{"compound": "monoclinic Y2SiO5 (20-1) covered by cubic SiC2N4 (110)", "method": "r2SCAN+rVV10 with HSE06 band edges", "Ev(SiC2N4) - Ev(Y2SiO5) [eV]": 0.137, "Ec(SiC2N4) - Ec(Y2SiO5) [eV]": -0.860}
{"compound": "skutterudite IrAs3 (100)/cubic TiPtSn (100) junction, lattice match 2", "method": "r2SCAN+rVV10", "interfacial work of separation [J/m2]": 2.14, "minimum distance across the interface d_min [Å]": 2.50, "interfacial dipole shift [eV]": 0.995}
{"compound": "cubic MgSe (100)/cubic Ge (100) junction, lattice match 3", "method": "r2SCAN+rVV10", "interfacial work of separation [J/m2]": 0.812, "minimum distance across the interface d_min [Å]": 2.58, "interfacial dipole shift [eV]": -1.13}
{"compound": "cubic PbTe (100)/matlockite-type BaHBr (001) junction", "method": "r2SCAN+rVV10", "interfacial work of separation [J/m2]": 0.479, "minimum distance across the interface d_min [Å]": 3.13, "interfacial dipole shift [eV]": 0.0813}
{"compound": "tetragonal Pt2Si (112) on cubic SiGe (110), lattice match 2", "method": "r2SCAN+rVV10 with HSE06 band edges", "remark": "this method failed a lab check: a barrier's change between two metals on one substrate", "n-SBH [eV]": 0.802, "p-SBH [eV]": 0.206}
{"compound": "Zn0.125Cd0.875Te/MgS0.125Te0.875 on MgS0.125Te0.875(001)", "method": "HSE06 + SOC", "Ec(MgS0.125Te0.875) - Ec(Zn0.125Cd0.875Te) [eV]": 0.736, "Ev(Zn0.125Cd0.875Te) - Ev(MgS0.125Te0.875) [eV]": 0.775, "calculated bandgap of Zn0.125Cd0.875Te [eV]": 1.29, "calculated bandgap of MgS0.125Te0.875 [eV]": 2.80}
{"compound": "Im-3m Nb(110) on R-3m NaInSe2(10-14)", "method": "r2SCAN+rVV10 with HSE06 band edges", "remark": "this method failed a lab check: a barrier's change between two metals on one substrate", "n-SBH [eV]": -0.0746, "p-SBH [eV]": 1.86}
{"compound": "Ti2AlN", "space_group": "P63/mmc", "method": "r2SCAN", "cell volume per atom [Å^3/atom]": 13.1}
{"compound": "La2TiO5", "space_group": "Pnma", "method": "r2SCAN", "ΔEf [eV/atom]": -3.68}
{"compound": "Mg2B", "space_group": "P-3m1", "method": "r2SCAN", "elastic shear modulus [GPa]": 44, "modulus of elasticity [GPa]": 109}
{"compound": "face-centered cubic Pt (111)/scheelite-type CaWO4 (112) junction, lattice match 2", "method": "r2SCAN+rVV10", "remark": "this method failed a lab check: work of separation", "interfacial work of separation [J/m2]": 0.736}
{"compound": "La2CdO4", "space_group": "Pnma", "method": "r2SCAN", "clamped-ion permittivity ε∞ computed with the r2SCAN functional": 4.09}